When 119Sn Mössbauer spectroscopy of Ca2SnRuO6 (space group P21/c, #14) is calculated with r2SCAN, the isomeric shift of Sn referred to CaSnO3 or SnO2 is 0.21 mm/s, the Sn quadrupole splitting is -0.57 mm/s, the electric field gradient Vzz at Sn is 6.60 ×10²¹ V/m² and the EFG asymmetry parameter η at the Sn site is 0.45.

We ran r2SCAN on 119Sn Mössbauer spectroscopy of Au2Sn (space group I4/mmm, #139) and found that its isomeric shift of Sn referred to CaSnO3 or SnO2 is 2.35 mm/s, its Sn quadrupole splitting is 1.52 mm/s, its electric field gradient Vzz at Sn is -18.3 ×10²¹ V/m² and its EFG asymmetry parameter η at the Sn site is 0.00.

We ran r2SCAN on 119Sn Mössbauer spectroscopy of Cu6AlSn (space group Pmm2, #25) and found that its isomeric shift of Sn referred to CaSnO3 or SnO2 is 1.52 mm/s, its Sn quadrupole splitting is 0.15 mm/s, its electric field gradient Vzz at Sn is -1.71 ×10²¹ V/m² and its EFG asymmetry parameter η at the Sn site is 0.63.

When 119Sn Mössbauer spectroscopy of Ni6SnS2 (space group I4mm, #107) is calculated with r2SCAN, the isomeric shift of Sn referred to CaSnO3 or SnO2 is 1.31 mm/s, the Sn quadrupole splitting is -0.03 mm/s and the electric field gradient Vzz at Sn is 0.37 ×10²¹ V/m².

We ran r2SCAN on 119Sn Mössbauer spectroscopy of MoZnSn4 (space group I4/mcm, #140) and found that its isomeric shift of Sn referred to CaSnO3 or SnO2 is 2.13 mm/s, its Sn quadrupole splitting is 1.65 mm/s, its electric field gradient Vzz at Sn is -18.1 ×10²¹ V/m² and its EFG asymmetry parameter η at the Sn site is 0.80.

We ran r2SCAN+rVV10 on 119Sn Mössbauer spectroscopy of MnSnTe2 (space group R-3m, #166) and found that its isomeric shift of Sn referred to CaSnO3 or SnO2 is 3.61 mm/s, its Sn quadrupole splitting is 0.02 mm/s, its electric field gradient Vzz at Sn is -0.20 ×10²¹ V/m² and its EFG asymmetry parameter η at the Sn site is 0.00.

We ran r2SCAN on 119Sn Mössbauer spectroscopy of Ca12Pd6Sn (space group Im-3, #204) and found that its isomeric shift of Sn referred to CaSnO3 or SnO2 is 1.84 mm/s and its Sn quadrupole splitting is 0.00 mm/s.

We ran r2SCAN+rVV10 on 119Sn Mössbauer spectroscopy of Rb2BaSnSe4 (space group I-42m, #121) and found that its isomeric shift of Sn referred to CaSnO3 or SnO2 is 1.51 mm/s, its Sn quadrupole splitting is 0.05 mm/s, its electric field gradient Vzz at Sn is -0.55 ×10²¹ V/m² and its EFG asymmetry parameter η at the Sn site is 0.00.

We ran r2SCAN on 119Sn Mössbauer spectroscopy of In4SnBi (space group Pmma, #51) and found that its isomeric shift of Sn referred to CaSnO3 or SnO2 is 2.51 mm/s, its Sn quadrupole splitting is 1.22 mm/s, its electric field gradient Vzz at Sn is -14.4 ×10²¹ V/m² and its EFG asymmetry parameter η at the Sn site is 0.34.

We ran r2SCAN+rVV10 on the 119Sn Mössbauer spectrum of SrAg2SnSe2S2 (space group C2) and found that its isomeric shift of Sn referred to CaSnO3 or SnO2 is 1.48 mm/s, its Sn quadrupole splitting is -0.15 mm/s, its electric field gradient Vzz at Sn is 1.81 ×10²¹ V/m² and its EFG asymmetry parameter η at the Sn site is 0.10.

We ran r2SCAN+rVV10 on the 119Sn Mössbauer spectrum of SrSnTeSe (space group Pmm2) and found that its isomeric shift of Sn referred to CaSnO3 or SnO2 is 3.55 mm/s, its Sn quadrupole splitting is 0.17 mm/s, its electric field gradient Vzz at Sn is -1.87 ×10²¹ V/m² and its EFG asymmetry parameter η at the Sn site is 0.85.

When 119Sn Mössbauer spectroscopy of La3Pd2PtSn3 (space group P-62m, #189) is calculated with r2SCAN, the isomeric shift of Sn referred to CaSnO3 or SnO2 is 1.82 mm/s, the Sn quadrupole splitting is -0.76 mm/s, the electric field gradient Vzz at Sn is 8.58 ×10²¹ V/m² and the EFG asymmetry parameter η at the Sn site is 0.66.

When 119Sn Mössbauer spectroscopy of In3PaSn2Te6 (space group C2/m, #12) is calculated with r2SCAN+rVV10, the isomeric shift of Sn referred to CaSnO3 or SnO2 is 3.62 mm/s, the Sn quadrupole splitting is 0.18 mm/s, the electric field gradient Vzz at Sn is -2.14 ×10²¹ V/m² and the EFG asymmetry parameter η at the Sn site is 0.40.

We ran r2SCAN on 119Sn Mössbauer spectroscopy of AuSn (space group P21/m, #11) and found that its isomeric shift of Sn referred to CaSnO3 or SnO2 is 2.48 mm/s, its Sn quadrupole splitting is 0.45 mm/s, its electric field gradient Vzz at Sn is -5.15 ×10²¹ V/m² and its EFG asymmetry parameter η at the Sn site is 0.61.

When 119Sn Mössbauer spectroscopy of Sr2SnIrO6 (space group P21/c, #14) is calculated with r2SCAN, the isomeric shift of Sn referred to CaSnO3 or SnO2 is 0.14 mm/s, the Sn quadrupole splitting is 0.35 mm/s, the electric field gradient Vzz at Sn is -4.15 ×10²¹ V/m² and the EFG asymmetry parameter η at the Sn site is 0.30.

When 119Sn Mössbauer spectroscopy of In3Sn (space group I4/mmm, #139) is calculated with r2SCAN, the isomeric shift of Sn referred to CaSnO3 or SnO2 is 2.86 mm/s, the Sn quadrupole splitting is -0.16 mm/s, the electric field gradient Vzz at Sn is 1.90 ×10²¹ V/m² and the EFG asymmetry parameter η at the Sn site is 0.00.

We ran r2SCAN on 119Sn Mössbauer spectroscopy of CoInSn (space group F-43m, #216) and found that its isomeric shift of Sn referred to CaSnO3 or SnO2 is 1.75 mm/s, its Sn quadrupole splitting is -0.06 mm/s, its electric field gradient Vzz at Sn is 0.72 ×10²¹ V/m² and its EFG asymmetry parameter η at the Sn site is 0.43.

We ran r2SCAN on 119Sn Mössbauer spectroscopy of BaAg2SnGe (space group I4mm, #107) and found that its isomeric shift of Sn referred to CaSnO3 or SnO2 is 2.01 mm/s, its Sn quadrupole splitting is -0.54 mm/s, its electric field gradient Vzz at Sn is 6.47 ×10²¹ V/m² and its EFG asymmetry parameter η at the Sn site is 0.00.

When 119Sn Mössbauer spectroscopy of Rb2Y2SnS6 (space group C2/m, #12) is calculated with r2SCAN+rVV10, the isomeric shift of Sn referred to CaSnO3 or SnO2 is 1.06 mm/s, the Sn quadrupole splitting is 0.21 mm/s, the electric field gradient Vzz at Sn is -2.41 ×10²¹ V/m² and the EFG asymmetry parameter η at the Sn site is 0.39.

We ran r2SCAN on 119Sn Mössbauer spectroscopy of Zr6RuSn2 (space group P-62m, #189) and found that its isomeric shift of Sn referred to CaSnO3 or SnO2 is 1.72 mm/s, its Sn quadrupole splitting is -1.37 mm/s, its electric field gradient Vzz at Sn is 16.6 ×10²¹ V/m² and its EFG asymmetry parameter η at the Sn site is 0.00.

When the 119Sn Mössbauer spectrum of IrSn4 (space group I41/acd) is calculated with r2SCAN, the isomeric shift of Sn referred to CaSnO3 or SnO2 is 2.19 mm/s, the Sn quadrupole splitting is -1.02 mm/s, the electric field gradient Vzz at Sn is 11.4 ×10²¹ V/m² and the EFG asymmetry parameter η at the Sn site is 0.68.

When the 119Sn Mössbauer spectrum of Sr3Sn2 (space group P43212) is calculated with r2SCAN, the isomeric shift of Sn referred to CaSnO3 or SnO2 is 1.90 mm/s, the Sn quadrupole splitting is -1.36 mm/s, the electric field gradient Vzz at Sn is 16.2 ×10²¹ V/m² and the EFG asymmetry parameter η at the Sn site is 0.22.

When 119Sn Mössbauer spectroscopy of K2TlSnBr6 (space group P21/c, #14) is calculated with r2SCAN+rVV10, the isomeric shift of Sn referred to CaSnO3 or SnO2 is 2.88 mm/s, the Sn quadrupole splitting is -0.12 mm/s, the electric field gradient Vzz at Sn is 1.42 ×10²¹ V/m² and the EFG asymmetry parameter η at the Sn site is 0.38.

When 119Sn Mössbauer spectroscopy of Sc3Au2Sn3 (space group P-62m, #189) is calculated with r2SCAN, the isomeric shift of Sn referred to CaSnO3 or SnO2 is 1.98 mm/s, the Sn quadrupole splitting is 0.75 mm/s, the electric field gradient Vzz at Sn is -8.91 ×10²¹ V/m² and the EFG asymmetry parameter η at the Sn site is 0.30.